Calculated properties

When InGaO3 in R3c, #161 (+4.5% axial strain along [0001] at fixed cross-section) is calculated with r2SCAN, the lowest optical phonon at the zone centre (negative if imaginary) is 125.4 cm⁻¹.
We ran PBEsol on Cd3ZnS4 in P-43m, #215 ([001], [110] shear strain component = +1.5%) and found that its lowest optical phonon at the zone centre (negative if imaginary) is 53.21 cm⁻¹.
When a freestanding sheet of FeSe (uniaxial Δa/a_0 = -1%, with a the shortest lattice vector) is calculated with PBE (remark: doubtful), the lowest optical phonon at the zone centre (negative if imaginary) is 141.9 cm⁻¹.
When SrBiO2I in Cmcm, #63 ((010) in-plane biaxial strain of +0.5%) is calculated with PBEsol, the lowest optical phonon at the zone centre (negative if imaginary) is 53.95 cm⁻¹, the mean electronic relative permittivity is 5.065 and the long-wavelength refractive index (mean over directions) is 2.251.
When Mn3Ni in Pm-3m, #221 is calculated with PET-OMat-S (machine-learned potential), the lowest optical phonon at the zone centre (negative if imaginary) is 172.8 cm⁻¹.
We ran PBE on K2PdC2 in P-3m1 (+2.4% uniaxial strain along [0001], other dimensions held) and found that its lowest optical phonon at the zone centre (negative if imaginary) is 52.71 cm⁻¹.
When Zr5CN4 in R-3m, #166 is calculated with PET-OMat-S (machine-learned potential), the lowest optical phonon at the zone centre (negative if imaginary) is 98.25 cm⁻¹.
We ran LDA on wurtzite SiGe in P63mc (+2.4% uniaxial strain along [11-20]) and found that its lowest optical phonon at the zone centre (negative if imaginary) is 70.52 cm⁻¹.
We ran SevenNet-l3i5 (machine-learned potential) on ScInGa2S6 in P-3m1, #164 and found that its lowest optical phonon at the zone centre (negative if imaginary) is -94.00 cm⁻¹.
We ran PET-MAD-S 1.6 (machine-learned potential) on zinc-blende AlSb ([110] axis strained uniaxially by -1.6%) and found that its lowest optical phonon at the zone centre (negative if imaginary) is 306.1 cm⁻¹.
We ran PW91 on Hg4TeSe2S in P-42m, #111 and found that its lowest optical phonon at the zone centre (negative if imaginary) is 14.23 cm⁻¹.
When SnHgSeTe in R3m, #160 is calculated with LDA, the lowest optical phonon at the zone centre (negative if imaginary) is 79.58 cm⁻¹.
When Ru3MnO8 in C2/m is calculated with PET-OMat-S (machine-learned potential), the lowest optical phonon at the zone centre (negative if imaginary) is 173.6 cm⁻¹.
When LiMgGa2Ge2 in P3m1, #156 is calculated with MACE-MPA-0 (machine-learned potential), the lowest optical phonon at the zone centre (negative if imaginary) is 74.44 cm⁻¹.
We ran SevenNet-0 (machine-learned potential) on Sc3AlO6 in R3, #146 and found that its lowest optical phonon at the zone centre (negative if imaginary) is 203.9 cm⁻¹.
We ran rigid-ion Morse (force field) on MnZnSn2O6 in R3 and found that its lowest optical phonon at the zone centre (negative if imaginary) is 132.6 cm⁻¹.
We ran EAM (force field) on PtAl2 in I4/mmm, #139 ((001) in-plane biaxial strain of -1%) and found that its lowest optical phonon at the zone centre (negative if imaginary) is 165.3 cm⁻¹.
We ran PBE on CsLiCrO4 in F-43m, #216 ((111) in-plane biaxial strain of +1.5%) and found that its lowest optical phonon at the zone centre (negative if imaginary) is -27.29 cm⁻¹.
When ScInAlN3 in P-3m1, #164 is calculated with PBE, the lowest optical phonon at the zone centre (negative if imaginary) is 81.55 cm⁻¹, the mean electronic relative permittivity is 8.762 and the long-wavelength refractive index (mean over directions) is 2.960.
We ran r2SCAN on CSi9 in I-4, #82 and found that its lowest optical phonon at the zone centre (negative if imaginary) is 201.0 cm⁻¹.
We ran MACE-MPA-0 (machine-learned potential) on KTlI2 in P-3m1, #164 and found that its lowest optical phonon at the zone centre (negative if imaginary) is 29.59 cm⁻¹.
We ran LDA on CaFCl in P4/nmm, #129 and found that its lowest optical phonon at the zone centre (negative if imaginary) is 155.6 cm⁻¹, its mean electronic relative permittivity is 3.255, its long-wavelength refractive index (mean over directions) is 1.804 and its birefringence (extraordinary less ordinary index) is -0.034. In experiments on CaFCl (P4/nmm), the refractive index is 1.668 (rorisite, at 589 nm, in the basal plane).
We ran MACE-MPA-0 (machine-learned potential) on MnTiAsBi in P3m1, #156 and found that its lowest optical phonon at the zone centre (negative if imaginary) is 105.2 cm⁻¹.
We ran PET-OMAD-S (machine-learned potential) on a sheet of CuTe (+1.5% biaxial strain in its plane) and found that its lowest optical phonon at the zone centre (negative if imaginary) is 64.73 cm⁻¹.